The initial uptake of tetrakis(ethylmethylamido)hafnium with no inhibitor on bare W(110) surface relative to amorphous SiO2 with 4.1 OH nm⁻² (precursor at 10 Pa) was studied in transition-state theory on rev-vdW-DF2//r2SCAN+rVV10 (no better than guessing on published processes) (remark: this method missed its lab check on sticking probabilities; first steps on ideal surfaces, not a film's selectivity; one patch of a glass that a learned potential made; the slab has a lower form; this approach missed its lab check on selectivity; uptake on SiO2 may be too high; uptake on W(110) may be too high), where its orders of magnitude by which uptake on W(110) is faster than on SiO2 at 150 °C equals 0.0, its orders of magnitude by which uptake on W(110) is faster than on SiO2 at 250 °C equals 0.0 and its orders of magnitude by which uptake on W(110) is faster than on SiO2 at 350 °C equals 0.0.
h-BN-like GaN with 41.7% Sc substitution on the cation sublattice, layers constrained to be planar (clamped to the wurtzite phase's (0001) plane at -1% biaxial strain, one quasi-random Ga28Sc20N48 cell) was studied in r2SCAN+rVV10, where its Bader charge of Ga (average) equals 1.67 e, its Bader charge of Sc (average) equals 1.87 e and its Bader charge of N (average) equals -1.75 e.
Within PBEsol, planar-constrained hexagonal h-AlN with 16.7% of the cations replaced by Ca and 16.7% by Si (stress-free, one quasi-random Al32Ca8Si8N48 cell) (remark: the same calculation in HSE06 missed its lab check) is found to have a calculated Eg (counting any defect levels) of 2.02 eV.
Within HSE06, a Zn–In defect pair (ZnSi–InSi) in silicon (charge 0, spin 1/2, about Cs symmetry, nucleus: Si with 1 Zn at 2.32 Å and 3 Si at 2.33 to 2.36 Å, 4.07 Å from the atom with the most spin) (remark: the cell is far too small for this state; rough, as it's sensitive to the k-mesh; the isotropic part lacks core polarization) is found to have a ²⁹Si A-tensor principal component of least magnitude of 9.67 MHz, a ²⁹Si hyperfine parameter A2 (principal values ordered by magnitude) of 12.4 MHz and a largest-magnitude principal value of the ²⁹Si hyperfine tensor of 14.6 MHz.
Within optB88-vdW//rev-vdW-DF2, the elementary step CH3C(C)C(CH)CH2* + O* → CH3C(C)C(C)CH2* + OH* on Ru(10-15) (remark: not checked against measurements) is found to have a reaction energy with each species adsorbed separately of -0.48 eV.
one Ag-for-Si substitution 2.5 Å deep in tetragonal WSi2(112) with Si termination was studied in BEEF-vdW on rescaled rev-vdW-DF2 geometries (remark: the same calculation in rev-vdW-DF2 missed its lab check on pure metals), where its energy to replace one silicon atom with silver using the elemental solids as reservoirs equals 3.05 eV and its segregation energy E_seg with respect to the same type of site at a depth of 4.4 Å (negative if this site is favoured) equals -0.11 eV.
Within B2GP-PLYP-D3(BJ)//ωB97X-D3(BJ), the gas-phase dissociative electron attachment e⁻ + PHMe → PMe + H⁻ (remark: not checked against measurements) is found to have a 0 K thermochemical limit for the reaction of 2.61 eV.
The reaction N(surface) + 3/2 Cl2(g) → 3 Cl(surface) + 1/2 N2(g) on rearranged, initially bare β-Si3N4(0001) with 2.0 N/nm² each replaced by 3 Cl (1.50 nm² cell) was studied in rev-vdW-DF2//r2SCAN+rVV10 (remark: not checked against measurements; a rebuilt layer, which a real surface needn't reach; its edge-sharing tetrahedra may be unusually reactive), where its mean reaction energy between zero coverage and this coverage equals -8.71 eV.
an extra Rh atom in amorphous Si3N4 (charge +3, Fermi level at mid-gap, mean over cells' lowest sites) was studied in r2SCAN+rVV10 on r2SCAN geometries (remark: not checked against measurements; a learned potential made the glass; charge or spin leaves the guest in some cells; the guest binds to a flaw of the glass in some cells), where its solution energy referenced to bulk Rh equals 5.44 eV and its solution energy relative to a free Rh atom equals -0.35 eV.
P-doped 2H-WSe2 (P63/mmc, 6.25% of Se sites substituted, 2.0×10²¹ cm⁻³) (bulk layered crystal, periodic array of neutral dopants, at the undoped r2SCAN+rVV10 lattice, no spin-orbit coupling) was studied in TASK on r2SCAN+rVV10 geometries (remark: the same calculation in HSE06 missed its lab check), where its calculated doping-induced band gap change between the host-like band edges equals -0.312 eV.
Within r2SCAN-D4//ωB97X-D3(BJ), the gas-phase dissociative electron attachment e⁻ + SnMe2Et → SnMe2 + C2H5⁻ (remark: not checked against measurements) is found to have a 0 K thermochemical limit for the reaction of 1.84 eV.
the SiCl3N(CH3)2 adsorbate on the Si termination of hexagonal MoSi2(10-11) was studied in RPBE//rev-vdW-DF2 (remark: the same calculation in rev-vdW-DF2 missed its lab check), where its binding energy to the surface (negative if bound) equals 0.32 eV and its ΔEf (references: CH4(g), NH3(g), SiH4(g), HCl(g), H2(g)) equals 0.13 eV.